Simulation summary

Pb₂CdI₆ in P-31m, trigonal; DFT-LDA; cell volume per atom: 36.5 Å³/atom
Pb₃Au₂Zn₂P₄ in P-3m1, trigonal; rSCAN; near-Fermi-level density of states (DOS, window half-width ≈ 0.4 eV): 0.182 states/eV per atom